| Formula | Space group | Functional | Average distance between Cs and its 5 nearest neighbours [Å] |
|---|---|---|---|
| triclinic FrCsBr2Cl2 | P-1, No. 2 | DFT (PBEsol) | 3.448 |
| orthorhombic Cs3RbSb2F10 | Amm2, No. 38 | r2SCAN meta-GGA | 3.060 |